Computed values

r2SCAN+rVV10 predicts that the etch step (*O)SiF3 + HF(g) + HF(g) → *OH + HF(g) + SiF4(g) (HF breaking the last Si-O back bond, with a second HF as the proton's relay; once the site has reacted with 1 HF) on F-terminated α-quartz SiO2(0001) (9.7 F/nm²) (lateral cell size: 1.44 nm²) (remark: the saddle covers only a later part of the step) has a Si-F distance at the transition state (a bond that the reaction forms) of 1.87 Å, a F-H distance at the transition state (a bond that the reaction forms) of 1.38 Å, a O-H distance at the transition state (a bond that the reaction forms) of 1.73 Å, a F-H distance at the transition state (a bond that the reaction breaks, shorter of two) of 0.97 Å, a F-H distance at the transition state (a bond that the reaction breaks, longer of two) of 1.00 Å and a Si-O distance at the transition state (a bond that the reaction breaks) of 1.78 Å. r2SCAN+rVV10 gives the etch step (*O)(*Si)(*SiF)SiF + HF(g) → (*O)(*SiF)SiF2 + *SiH (HF breaking the Si-Si back bond; O inserted in one of its back bonds) on silicon (100) surface in the 2×1 reconstruction with one fluorine atom at each end of every dimer (lateral cell size: 1.18 nm²) a Si-F distance at the transition state (a bond that the reaction forms) of 1.88 Å, a Si-H distance at the transition state (a bond that the reaction forms) of 2.11 Å, a F-H distance at the transition state (a bond that the reaction breaks) of 1.01 Å, a Si-Si distance at the transition state (a bond that the reaction breaks) of 2.79 Å and a lower bound on the transition state's imaginary frequency of 367 cm-1.